Computed values

According to r²SCAN+D3(BJ), SrCaMgP$_{2}$ (Cmc2$_{1}$) has a conduction-band effective mass of 0.36 m_e.
According to HSE06, a neutral Al-on-Ga antisite in GaAl5Sb6 (Pmm2) (48-atom cell) has a calculated max. energy gap near E$_{F}$ of 1.631 eV and a calculated E$_{gap}$ (HOMO-LUMO) of 1.631 eV.
According to HSE06, CaZrAs$_{2}$O$_{8}$ (C2/m) has a cell volume per atom of 14 Å3/atom.
According to PBEsol, MnIr$_{2}$Ni$_{6}$ (100) (P$\bar{1}$) (film 8.6 angstroms in thickness) (remark: not the ground state) has a net magnetic moment μ of 0.8 Bohr magnetons per atom.
According to PBEsol, FePtMn$_{6}$ (P$\bar{6}$m2) has a density of states within about 0.4 eV of the Fermi energy of 1.153 states/eV per atom.
At the EAM (force field) level, the (10-11) surface of Co2PtNi2 (R-3m) (8.9 Å film) shows a specific surface energy of 2.2 J m⁻².
According to r2SCAN, InAlTe$_{3}$ (Cc) has a formation energy from the elements of -0.5 eV/atom.
According to r²SCAN+rVV10, the point defect $\mathrm{Bi_{Se}}$ in ordered MgSe$_{0.5}$Te$_{0.5}$ (R3m) (1 in every 16 substituted) has a net spin magnetisation per cell of 1 μB and a highest spin moment of any atom of 0.330 μB.
According to HSE06, ScZr$_{2}$Co (100) (Pnma) (film 6.2 angstroms in thickness) (remark: doubtful: it includes the strain energy of another functional's geometry) has a specific surface energy of 1.8 J m⁻².
According to PBEsol, NaLiWO4 (R3) (remark: doubtful: the cell isn't fully relaxed) has a cell volume per atom of 16 Å3/atom.
At the LDA level, tetragonal SrGaAlSe4 (P4/nbm, no. 125) shows a ⟨ε$_{∞}$⟩ of 6.173 and a long-wavelength refractive index n$_{∞}$ averaged over polarisation directions of 2.485.
According to HSE06, the point defect $\mathrm{Pt_{Ni}}$ (site 2 of 3) in Ba$_{6}$Ni$_{5}$O$_{15}$ (R32) (1 in every 5 substituted) has a calculated max. energy gap near E$_{F}$ of 2.167 eV, a calculated E$_{gap}$ (HOMO-LUMO) of 2.167 eV, a net spin magnetisation per cell of 2 μB and a highest spin moment of any atom of 1.698 μB.